Simulation summary

crystal  symmetry  functional  result
Ta₆CrRu  No. 139  r2SCAN meta-GGA  plasma frequency 5.68 eV; rms Fermi velocity 5.94 ×10⁵ m/s; resistivity times mean free path 9.63 ×10⁻¹⁶ Ω m²; lowest plasma frequency 4.23 eV; highest plasma frequency 6.28 eV; resistivity times mean free path along best axis 7.98 ×10⁻¹⁶ Ω m²
Nb₂MoRu  No. 123  r2SCAN meta-GGA  plasma frequency 4.25 eV; rms Fermi velocity 5.49 ×10⁵ m/s; resistivity times mean free path 16.4 ×10⁻¹⁶ Ω m²; lowest plasma frequency 4.01 eV; highest plasma frequency 4.36 eV; resistivity times mean free path along best axis 15.9 ×10⁻¹⁶ Ω m²
Ca2RhCu3Ge4  P-4m2  r2SCAN meta-GGA  plasma frequency 5.10 eV; rms Fermi velocity 6.21 ×10⁵ m/s; resistivity times mean free path 12.7 ×10⁻¹⁶ Ω m²; lowest plasma frequency 3.22 eV; highest plasma frequency 5.82 eV; resistivity times mean free path along best axis 9.74 ×10⁻¹⁶ Ω m²
Pd₂Cu₃Au  No. 123  r2SCAN meta-GGA  plasma frequency 5.93 eV; rms Fermi velocity 8.71 ×10⁵ m/s; resistivity times mean free path 12.9 ×10⁻¹⁶ Ω m²
Ti₅GaSb₃  No. 193  r2SCAN meta-GGA  plasma frequency 1.94 eV; rms Fermi velocity 2.19 ×10⁵ m/s; resistivity times mean free path 32.0 ×10⁻¹⁶ Ω m²; lowest plasma frequency 1.90 eV; highest plasma frequency 2.01 eV; resistivity times mean free path along best axis 30.7 ×10⁻¹⁶ Ω m²
TiCoIr₆  No. 123  r2SCAN meta-GGA  plasma frequency 3.84 eV; rms Fermi velocity 3.16 ×10⁵ m/s; resistivity times mean free path 12.7 ×10⁻¹⁶ Ω m²; lowest plasma frequency 3.69 eV; highest plasma frequency 4.12 eV; resistivity times mean free path along best axis 10.9 ×10⁻¹⁶ Ω m²
Au₄Al₃Sn  No. 25  r2SCAN meta-GGA  plasma frequency 6.74 eV; rms Fermi velocity 10.7 ×10⁵ m/s; resistivity times mean free path 12.2 ×10⁻¹⁶ Ω m²; lowest plasma frequency 5.12 eV; highest plasma frequency 7.53 eV; resistivity times mean free path along best axis 10.2 ×10⁻¹⁶ Ω m²
Sr₂Rh₃AgSn₄  No. 115  r2SCAN meta-GGA  plasma frequency 4.05 eV; rms Fermi velocity 4.94 ×10⁵ m/s; resistivity times mean free path 15.4 ×10⁻¹⁶ Ω m²; lowest plasma frequency 2.72 eV; highest plasma frequency 4.57 eV; resistivity times mean free path along best axis 12.0 ×10⁻¹⁶ Ω m²
Zr₃Au₄Ge₂  No. 189  r2SCAN meta-GGA  plasma frequency 2.28 eV; rms Fermi velocity 2.92 ×10⁵ m/s; resistivity times mean free path 33.5 ×10⁻¹⁶ Ω m²; lowest plasma frequency 2.08 eV; highest plasma frequency 2.64 eV; resistivity times mean free path along best axis 28.6 ×10⁻¹⁶ Ω m²
MgZrRh₂  No. 123  r2SCAN meta-GGA  plasma frequency 3.12 eV; rms Fermi velocity 4.41 ×10⁵ m/s; resistivity times mean free path 25.7 ×10⁻¹⁶ Ω m²; lowest plasma frequency 3.09 eV; highest plasma frequency 3.18 eV; resistivity times mean free path along best axis 24.1 ×10⁻¹⁶ Ω m²
Ta₄Nb₄W  No. 139  r2SCAN meta-GGA  plasma frequency 6.48 eV; rms Fermi velocity 5.10 ×10⁵ m/s; resistivity times mean free path 6.30 ×10⁻¹⁶ Ω m²; lowest plasma frequency 5.66 eV; highest plasma frequency 7.87 eV; resistivity times mean free path along best axis 4.22 ×10⁻¹⁶ Ω m²
CrCo₅Ir₆  No. 71  r2SCAN meta-GGA  plasma frequency 5.30 eV; rms Fermi velocity 3.64 ×10⁵ m/s; resistivity times mean free path 7.23 ×10⁻¹⁶ Ω m²; lowest plasma frequency 4.80 eV; highest plasma frequency 5.77 eV; resistivity times mean free path along best axis 6.06 ×10⁻¹⁶ Ω m²
La3PtIn  P21/m  r2SCAN meta-GGA  plasma frequency 2.19 eV; rms Fermi velocity 2.37 ×10⁵ m/s; resistivity times mean free path 26.8 ×10⁻¹⁶ Ω m²; lowest plasma frequency 2.01 eV; highest plasma frequency 2.40 eV; resistivity times mean free path along best axis 23.7 ×10⁻¹⁶ Ω m²
Ba2Zn5Ga3  P-4m2  r2SCAN meta-GGA  plasma frequency 4.35 eV; rms Fermi velocity 5.41 ×10⁵ m/s; resistivity times mean free path 15.6 ×10⁻¹⁶ Ω m²; lowest plasma frequency 3.55 eV; highest plasma frequency 4.70 eV; resistivity times mean free path along best axis 12.9 ×10⁻¹⁶ Ω m²
ScAu2  I4/mmm  r2SCAN meta-GGA  plasma frequency 4.61 eV; rms Fermi velocity 6.70 ×10⁵ m/s; resistivity times mean free path 16.2 ×10⁻¹⁶ Ω m²; lowest plasma frequency 4.19 eV; highest plasma frequency 4.81 eV; resistivity times mean free path along best axis 15.8 ×10⁻¹⁶ Ω m²
YPt₂ZnGa  No. 119  r2SCAN meta-GGA  plasma frequency 5.56 eV; rms Fermi velocity 6.99 ×10⁵ m/s; resistivity times mean free path 11.5 ×10⁻¹⁶ Ω m²; lowest plasma frequency 4.79 eV; highest plasma frequency 5.90 eV; resistivity times mean free path along best axis 10.1 ×10⁻¹⁶ Ω m²
Ca₂Mg₃Zn  No. 166  r2SCAN meta-GGA  plasma frequency 5.25 eV; rms Fermi velocity 6.34 ×10⁵ m/s; resistivity times mean free path 12.7 ×10⁻¹⁶ Ω m²; lowest plasma frequency 5.14 eV; highest plasma frequency 5.46 eV; resistivity times mean free path along best axis 11.9 ×10⁻¹⁶ Ω m²
CaYMg₂Au₄  No. 123  r2SCAN meta-GGA  plasma frequency 6.26 eV; rms Fermi velocity 7.75 ×10⁵ m/s; resistivity times mean free path 10.5 ×10⁻¹⁶ Ω m²; lowest plasma frequency 6.20 eV; highest plasma frequency 6.37 eV; resistivity times mean free path along best axis 10.1 ×10⁻¹⁶ Ω m²
ZrFePt₂  No. 139  r2SCAN meta-GGA  plasma frequency 4.95 eV; rms Fermi velocity 5.71 ×10⁵ m/s; resistivity times mean free path 12.4 ×10⁻¹⁶ Ω m²; lowest plasma frequency 4.55 eV; highest plasma frequency 5.67 eV; resistivity times mean free path along best axis 10.4 ×10⁻¹⁶ Ω m²
Ca₅Bi₃  No. 193  r2SCAN+rVV10  plasma frequency 0.76 eV; rms Fermi velocity 2.49 ×10⁵ m/s; resistivity times mean free path 234 ×10⁻¹⁶ Ω m²; lowest plasma frequency 0.51 eV; highest plasma frequency 1.10 eV; resistivity times mean free path along best axis 116 ×10⁻¹⁶ Ω m²
LaZn₂Ga₂  No. 129  r2SCAN meta-GGA  plasma frequency 4.99 eV; rms Fermi velocity 8.00 ×10⁵ m/s; resistivity times mean free path 16.5 ×10⁻¹⁶ Ω m²; lowest plasma frequency 4.22 eV; highest plasma frequency 5.33 eV; resistivity times mean free path along best axis 14.9 ×10⁻¹⁶ Ω m²
Sc₄MgC₂S  No. 187  r2SCAN meta-GGA  plasma frequency 3.11 eV; rms Fermi velocity 4.73 ×10⁵ m/s; resistivity times mean free path 26.3 ×10⁻¹⁶ Ω m²; lowest plasma frequency 0.65 eV; highest plasma frequency 3.78 eV; resistivity times mean free path along best axis 17.9 ×10⁻¹⁶ Ω m²
Hf₄NbC₅  No. 87  r2SCAN meta-GGA  plasma frequency 4.67 eV; rms Fermi velocity 7.48 ×10⁵ m/s; resistivity times mean free path 17.0 ×10⁻¹⁶ Ω m²; lowest plasma frequency 4.66 eV; highest plasma frequency 4.68 eV; resistivity times mean free path along best axis 16.7 ×10⁻¹⁶ Ω m²
SrAu₃Ga  No. 194  r2SCAN meta-GGA  plasma frequency 4.64 eV; rms Fermi velocity 7.55 ×10⁵ m/s; resistivity times mean free path 19.3 ×10⁻¹⁶ Ω m²; lowest plasma frequency 4.59 eV; highest plasma frequency 4.75 eV; resistivity times mean free path along best axis 16.9 ×10⁻¹⁶ Ω m²
CeBiNpN₂  No. 107  r2SCAN meta-GGA  plasma frequency 3.51 eV; rms Fermi velocity 5.18 ×10⁵ m/s; resistivity times mean free path 25.3 ×10⁻¹⁶ Ω m²; lowest plasma frequency 0.46 eV; highest plasma frequency 4.28 eV; resistivity times mean free path along best axis 17.2 ×10⁻¹⁶ Ω m²
Ti3Fe2Cu  P4/mmm  r2SCAN meta-GGA  plasma frequency 4.63 eV; rms Fermi velocity 3.83 ×10⁵ m/s; resistivity times mean free path 9.88 ×10⁻¹⁶ Ω m²; lowest plasma frequency 4.35 eV; highest plasma frequency 4.76 eV; resistivity times mean free path along best axis 9.25 ×10⁻¹⁶ Ω m²
Ba2Pt2Al  C2/c  r2SCAN meta-GGA  plasma frequency 2.10 eV; rms Fermi velocity 4.31 ×10⁵ m/s; resistivity times mean free path 51.6 ×10⁻¹⁶ Ω m²; lowest plasma frequency 1.76 eV; highest plasma frequency 2.55 eV; resistivity times mean free path along best axis 36.8 ×10⁻¹⁶ Ω m²
Ni15ZnGe4  P4/mmm  r2SCAN meta-GGA  plasma frequency 2.10 eV; rms Fermi velocity 1.83 ×10⁵ m/s; resistivity times mean free path 25.0 ×10⁻¹⁶ Ω m²; lowest plasma frequency 1.65 eV; highest plasma frequency 2.30 eV; resistivity times mean free path along best axis 20.6 ×10⁻¹⁶ Ω m²
Sr₃Au₂In₄  No. 12  r2SCAN meta-GGA  plasma frequency 3.20 eV; rms Fermi velocity 4.82 ×10⁵ m/s; resistivity times mean free path 25.9 ×10⁻¹⁶ Ω m²; lowest plasma frequency 2.31 eV; highest plasma frequency 3.96 eV; resistivity times mean free path along best axis 16.8 ×10⁻¹⁶ Ω m²
Zr4TiN5  I4/m  r2SCAN meta-GGA  plasma frequency 7.42 eV; rms Fermi velocity 8.11 ×10⁵ m/s; resistivity times mean free path 7.54 ×10⁻¹⁶ Ω m²; lowest plasma frequency 7.11 eV; highest plasma frequency 8.02 eV; resistivity times mean free path along best axis 6.71 ×10⁻¹⁶ Ω m²
ScZr₄Ni₅Sn₅  No. 160  r2SCAN meta-GGA  plasma frequency 1.38 eV; rms Fermi velocity 2.12 ×10⁵ m/s; resistivity times mean free path 57.2 ×10⁻¹⁶ Ω m²; lowest plasma frequency 0.91 eV; highest plasma frequency 1.56 eV; resistivity times mean free path along best axis 44.7 ×10⁻¹⁶ Ω m²
NbMnCo₂  No. 225  r2SCAN meta-GGA  plasma frequency 3.89 eV; rms Fermi velocity 3.88 ×10⁵ m/s; resistivity times mean free path 13.8 ×10⁻¹⁶ Ω m²; spin polarisation of current 81 %